First-principles data

Ga3BP4 (R3m), +1% strain applied along the [0001] axis by DD-r2SCANH -> calculated band gap 1.61 eV
Zn4Se3Te (Pmm2) by r2SCAN meta-GGA -> density 5.388 g/cm³, mean distance to the nearest neighbour 2.479 Å, lattice constant a 4.092 Å, lattice constant b 8.184 Å, lattice constant c 5.761 Å, mean distance from the Zn site to its 4 nearest neighbours 2.504 Å